Crystal, System, Theory, Remark, Initial-state contribution to the Ga 1s binding energy shift from the average over Ga atoms in the defect-free film [eV], "Ga 1s BE shift (initial state only, same atom, defective minus pristine) [eV]"
amorphous In-Ga oxide (In:Ga = 1:2), "Ga atom (bonded to 5 O; 3.62 Å from the defect) at interstitial H (charge -1; as a hydroxyl; nearest metals In at 2.6 Å, In at 2.7 Å, Ga at 2.9 Å, Ga at 3.0 Å and Ga at 3.2 Å)", r2SCAN, "not checked against measurements; a learned potential made the glass; metals trap two of the electrons, and in HSE06 such forms are almost never as stable as charge +1; includes a lasting rearrangement of the glass; without the cell's charged background, about 0.2 eV higher per unit of positive charge; with the core hole its sign may differ", -0.14, -0.05
amorphous oxide of Ga and Zn in the atomic ratio 1:5, "Ga atom (neighbours O at 1.78, 1.81 and 1.89 Å; H at 1.66 Å; nearest metal Zn at 2.82 Å; 1.66 Å from the defect) at an O vacancy holding two H (charge 0; as two H on metals; the missing O was bonded to 2 Ga and 1 Zn; nearest metals Ga at 1.7 Å, Zn at 1.9 Å, Ga at 2.9 Å, Zn at 3.4 Å and Zn at 3.6 Å)", r2SCAN, not checked against measurements; a learned potential made the glass; includes a lasting rearrangement of the glass; with the core hole its sign may differ, 0.03, -0.50